DFT (r2SCAN) run on Pt(111) without adsorbates, one impact of a neutral 6.8 eV Xe atom, incident at 30° from the normal, on a line that passes 0.53 Å from Pt at the top and 0.58 Å from Pt 2.3 Å below the top, slab at 0 K, at the moment of the greatest force on the projectile (remark: not checked against measurements; one trajectory, not a mean) finished: E_pot − E_pot(slab at rest, projectile at ∞) = 4.30 eV
DFT (r2SCAN) run on bare W(100), one impact of a neutral 8 eV He atom, incident along the normal, on a line that passes 1.65 Å from W at the top and 1.80 Å from W at the top, slab at 0 K, at the moment of the greatest force on the projectile (remark: not checked against measurements; one trajectory, not a mean) finished: E_pot − E_pot(slab at rest, projectile at ∞) = 7.50 eV
RPBE on r2SCAN geometries run on bare monoclinic HfO₂(1̄11) slab, one impact of a neutral 75 eV Ar atom, incident along the normal, aimed at a point 0.1 Å from the highest Hf atom, on a line that passes 1.69 Å from O at the top and 0.10 Å from Hf 0.9 Å below the top, slab at 0 K, at the moment of the greatest force on the projectile (remark: not checked against measurements; the pseudopotentials make the closest collision's repulsion too high; one trajectory, not a mean) finished: E_pot − E_pot(slab at rest, projectile at ∞) = 62.90 eV
PBEsol on r2SCAN geometries run on Si(100)-(2×1), with one Cl on each dimer atom, one impact of a neutral 50 eV Ar atom, incident along the normal, on a line that passes 1.91 Å from Si 1.2 Å below the top and 0.14 Å from Si 2.5 Å below the top, slab at 0 K, at the moment of the greatest force on the projectile (remark: not checked against measurements; one trajectory, not a mean) finished: E_pot − E_pot(slab at rest, projectile at ∞) = 23.48 eV
PBEsol on r2SCAN geometries run on (0001) face of graphite, one impact of a neutral 36 eV Ar atom, incident along the normal, on a line that passes 0.08 Å from C at the top and 1.36 Å from C at the top, slab at 0 K, at the moment of the greatest force on the projectile (remark: not checked against measurements; one trajectory, not a mean) finished: E_pot − E_pot(slab at rest, projectile at ∞) = 17.21 eV
DFT (r2SCAN) run on Cu(111) without adsorbates, one impact of a neutral 25 eV O atom, incident along the normal, aimed at a point 0.1 Å from the highest Cu atom, on a line that passes 0.10 Å from Cu at the top and 1.36 Å from Cu 2.1 Å below the top, slab at 0 K, at the moment of the greatest force on the projectile (remark: not checked against measurements; one trajectory, not a mean) finished: E_pot − E_pot(slab at rest, projectile at ∞) = 19.91 eV
RPBE on r2SCAN geometries run on amorphous SiO2 with 1.4 free OH per nm², one impact of a neutral 50 eV Ar atom, incident at 30° from the normal, on a line that passes 1.84 Å from O 1.0 Å below the top and 1.53 Å from O 2.8 Å below the top, slab at 0 K, at the moment of the greatest force on the projectile (remark: not checked against measurements; one trajectory, not a mean; a learned potential made the glass) finished: E_pot − E_pot(slab at rest, projectile at ∞) = 19.30 eV
PBEsol on r2SCAN geometries run on monolayer MoS₂, one impact of a neutral 5 eV Cl atom, incident along the normal, aimed at a point 0.1 Å from the highest Mo atom, on a line that passes 1.77 Å from S at the top and 1.80 Å from S at the top, slab at 0 K, at the moment of the greatest force on the projectile (remark: not checked against measurements; one trajectory, not a mean) finished: E_pot − E_pot(slab at rest, projectile at ∞) = 2.70 eV